[vdW-DF3-opt2] Zr2TaRh (P4/mmm), (110) surface, 7.0 Å film: calculated VBM–CBM gap = 0.00 eV
[hybrid DFT (HSE06)] AlGa8Pd6 (R-3, rhombohedral): calculated VBM–CBM gap = 0.00 eV
[hybrid DFT (HSE06)] Ca3Ni7Si2 (R-3m): calculated VBM–CBM gap = 0.00 eV
[hybrid DFT (HSE06)] C2CoSc(100) surface (P4/nmm, tetragonal), slab thickness = 5.0 Å: calculated VBM–CBM gap = 0.00 eV
[HISS] Br6Cu2Sn (R-3, rhombohedral), 2D slab, 1-layer slab: calculated VBM–CBM gap = 2.28 eV
[vdW-DF-C09] C4Cs3O4Rb (Amm2, orthorhombic): calculated VBM–CBM gap = 2.20 eV
[DFT (PBEsol)] GeLaNi(11-20) surface (P63/mmc, hexagonal), slab thickness = 8.2 Å: calculated VBM–CBM gap = 0.00 eV
[DFT (PBEsol)] PtPd3 (I4/mmm), (100) surface, 7.8 Å film: calculated VBM–CBM gap = 0.00 eV
[HSE03] Sn2NiF6 (P-3): calculated VBM–CBM gap = 4.33 eV
[SOGGA] Rh2W (Pnma, orthorhombic): calculated VBM–CBM gap = 0.00 eV
[HISS] F3InMn(100) surface (Ama2, orthorhombic), slab thickness = 8.1 Å (remark: not the ground state): calculated VBM–CBM gap = 3.62 eV
[PBEsol+DMFT] Co2Ge(001) surface (P4/nmm, tetragonal), slab thickness = 17.5 Å: calculated VBM–CBM gap = 0.00 eV [lab value: bulk Co2Ge (hexagonal, P63/mmc): band gap = 0 eV (metallic, no gap)]